DFT results

[HSE06] YRe₃O₁₂ in P6₃/m: V/N = 17.3 A^3/atom
[r²SCAN+rVV10] ScHBr in R3̄m: V/N = 17.1 A^3/atom
[r²SCAN+U] Ba2CoFeO6 in P-3m1: V/N = 13.3 A^3/atom
[r²SCAN+rVV10] BaSnP₂S₆ in P2₁: V/N = 24.5 A^3/atom
[r²SCAN+U] La₂NiGaO₆ in P2₁/c: V/N = 11.7 A^3/atom
[r²SCAN+U] FeScF₆ in R3̄: V/N = 14.0 A^3/atom
[r²SCAN+rVV10] LuCr2VS6 in R-3: V/N = 19.0 A^3/atom
[r2SCAN] ScCrTcRu in F4̄3m, non-spin-polarized: V/N = 14.3 A^3/atom
[r²SCAN+rVV10] La3O4Br in Cmcm: V/N = 20.6 A^3/atom
[r²SCAN+U+rVV10] Cs₂MoICl₅ in C2: V/N = 32.3 A^3/atom
[PBE] Zr₃Si₂B₄ in Immm: V/N = 12.4 A^3/atom
[r2SCAN] BiMg2AlO6 in R3: V/N = 10.7 A^3/atom